Compound & Case & Theory & Remark & Result \\
\hline
clean monoclinic ZrO2(-111) surface & C atom (bonded to 3 H and N; one of 4 alike) of intact adsorbed Hf(NEtMe)4, surface coverage 0.75 nm⁻² & PBEsol ΔSCF on r2SCAN+rVV10 geometries & not checked against measurements & C 1s binding-energy shift relative to gas-phase Hf(NEtMe)4 (C bonded to 3 H and N), averaged over 4 atoms of this kind -0.81 eV \\
α-cristobalite SiO2(101) slab with single (Q3) silanols at a coverage of 4.9 nm⁻² & C atom (in C12H29HfN3; bonded to H, N and C) of the adsorbed product of the step O-Hf(NEt2)3* + H → O-Hf(NEt2)2(NEtCHMe)* + H2 (earlier: Hf(NEt2)4 binds at O-H and loses NEt2 as HNEt2), surface coverage 0.61 nm⁻² & HSE06 ΔSCF on r2SCAN+rVV10 geometries & not checked against measurements; the product may have lower forms; about the mean of a spin-split line & core-level C 1s binding-energy shift (relative to C bonded to 2 H, N and C in gaseous Hf(NEt2)4, a mean over 8 such atoms) -0.76 eV \\
hydroxylated α-Al2O3(0001), with 15.3 bridging OH per nm² & C atom (bonded to 3 H and N; one of 6 alike) of intact adsorbed Ta(NtBu)(NMe2)3, coverage 0.73 per nm² & HSE06 ΔSCF on r2SCAN+rVV10 geometries & not checked against measurements & core-level C 1s binding-energy shift (relative to C bonded to 3 H and N in gaseous Ta(NtBu)(NMe2)3, a mean over 6 such atoms) -1.22 eV \\
non-crystalline InGaZnO4 carrying 6.9 OH per nm² of surface & C atom (in C5H14NOSn; bonded to H, 2 C and Sn) of the adsorbed product of the step O-Sn(iPr)(NMe2)2* + H2O → O-Sn(iPr)(NMe2)(OH)* + HNMe2 (earlier: Sn(iPr)(NMe2)3 binds at O-H and loses NMe2 as HNMe2), surface coverage 0.86 nm⁻² & PBEsol ΔSCF on r2SCAN+rVV10 geometries & not checked against measurements; one small patch, and a learned potential made the glass; the surface is metastable, as it has a lower form; the product may have lower forms & core-level C 1s binding-energy shift (relative to C bonded to H, 2 C and Sn in gaseous Sn(iPr)(NMe2)3) -0.47 eV \\